Calculated properties

amorphous In-Ga-Zn oxide (In:Ga:Zn = 1:2:1), O atom (of a hydroxyl; neighbours Zn at 1.92 Å (which has 4 O), Zn at 1.99 Å (5 O); H at 0.964 Å; 0.96 Å from the defect) at interstitial H (charge +1; as a hydroxyl; nearest metals Zn at 2.4 Å, Zn at 2.5 Å, Zn at 2.7 Å, Ga at 3.1 Å and Ga at 3.1 Å) / LAK on r2SCAN geometries (remark: such values missed their lab check; a learned potential made the glass; the sign means little, as η is near 1) / ¹⁷O NMR quadrupolar coupling parameter C_Q: 7.33 MHz / ηQ: 0.95
gas-phase reaction Si(OCH3)3(CH2CH2CH3) + cyclo[CH2SiH2CH2SiH2] → Si(OCH3)2(CH2CH2CH3)(CH2SiH2CH2SiH2OCH3), second reactant: a molecular model of a carbosilane ring of two Si; surface modeled: a low-k organosilicate / ωB97X-D3(BJ) / ΔSr(T = 298 K, P = 1 bar): -167.7 J/(mol K) / ΔZPE of reaction: 6.2 kJ mol⁻¹
bare Si(100)-p(2×2) surface with asymmetric dimers, one impact of a neutral 25 eV He atom, incident along the normal, on a line that passes 1.79 Å from Si at the top and 0.84 Å from Si 1.4 Å below the top, slab at 0 K / r2SCAN molecular dynamics (remark: one trajectory, not a mean) / maximum penetration depth of He below the topmost surface atom (negative if above it): 7.81 Å / distance of closest approach between the projectile and any Si atom: 0.98 Å / energy of the most energetic Si recoil in the target: 3.42 eV
Ge(OEt)4 adsorbed on hydroxylated α-Al2O3(0001), with 15.3 bridging OH per nm², intact molecule, surface coverage 0.73 nm^-2 / ωB97M-V//r2SCAN+rVV10 (remark: not checked against measurements) / adsorption energy E_ads (negative = exothermic): -1.23 eV
clean (111) surface of rhodium, surface Rh atom (bonded to 9 Rh, and to Cl of the adsorbate; 0.1 Å above the adsorbate-free surface's top heavy atom; one of 7 alike) beside the adsorbed product of the step MoCl5 → MoCl4* + Cl*, coverage 1.01 × 10¹⁴ cm⁻² / RPBE ΔSCF on r2SCAN+rVV10 geometries (remark: its lab check passed, but had no case like this; the product may have lower forms) / Rh 3d5/2 binding energy (referenced to the Fermi level, calibrated to one measured line): 306.86 eV / Rh 3d5/2 binding energy shift relative to the substrate peak: -0.36 eV
amorphous SiO2 on an amorphous InGaZnO4 substrate (structural model 2), In atom (bonded to 5 O at 2.03 to 2.34 Å; 2.4 Å from the defect's centre; 1.4 Å into the amorphous InGaZnO4 from the interface) at an O vacancy (charge +2; 0.4 Å into the amorphous SiO2 from the interface) in a stack / HSE06 ΔSCF (remark: atoms' shifts narrowly missed their lab check; one small model of the interface; includes a wider rearrangement of the stack) / defect-induced shift in the In 3d binding energy of the same atom: 1.08 eV
gaseous AlH2(nBu), name: butyldihydridoaluminium / PBE0-D3(BJ)//ωB97X-D3(BJ) / ionisation energy (vertical): 9.33 eV / adiabatic ionization energy (AIE): 8.40 eV
ZrO2 (polar orthorhombic Pca2₁) doped with Ca on 3.12% of the cation sublattice and charge-balanced by vacancies on 1.56% of O sites, ε_biax = 0%, (111) film, one Zr31CaO63 SQS, monodomain, axes: 1 long, 3 along P (P = 0 in fluorite) / DFT (LDA) (remark: not checked against measurements) / elastic stiffness C11: 384 GPa / elastic stiffness C22: 381 GPa / elastic stiffness C33: 371 GPa / elastic stiffness C23: 132 GPa / elastic stiffness C13: 131 GPa / elastic stiffness C12: 162 GPa
amorphous InGaZnO4, O atom (bonded to 1 In and 3 Zn; 3.97 Å from the defect) at interstitial H (charge +1; as a hydroxyl; nearest metals Ga at 2.3 Å, Zn at 2.4 Å, Zn at 2.6 Å, In at 2.8 Å and In at 2.8 Å) / HSE06 on r2SCAN geometries (remark: such values missed their lab check; a learned potential made the glass; includes a lasting rearrangement of the glass) / ¹⁷O NMR quadrupolar coupling parameter C_Q: 4.91 MHz
Nb-substituted In2O3 (Ia-3, 3.12% of In atoms replaced, dopant density 9.5×10²⁰ cm⁻³), ordered array of neutral impurities, 6 nearest-neighbor O, pure host's r2SCAN lattice, local symmetry 2, spin-orbit coupling neglected / TASK on r2SCAN geometries (remark: the same calculation in HSE06 missed its lab check; another form is close in energy, and other methods may prefer it; its carriers are neither clearly free nor bound) / calculated energy gap change due to doping, between the band edges of host character: 0.028 eV
product complex of the gas-phase protolysis Ni(CH2CHCH2)Cp + HCl → Ni(CH2CHCH2)Cl + CpH, spin singlet / PW6B95-D3(BJ)//ωB97X-D3(BJ) (remark: not checked against measurements) / enthalpy at 298 K with respect to the infinitely separated reactants: -31.3 kJ mol⁻¹
Cu [Fm-3m, no. 225], interstitial N paired with Ag substituting for Cu, 108-site supercell, pair separation 4.03 Å, 1 common host neighbor, N coordinated by 6 Cu / PBEsol on rescaled r2SCAN geometries (remark: not checked against measurements) / binding energy Eb (positive values indicate an attractive interaction): 0.009 eV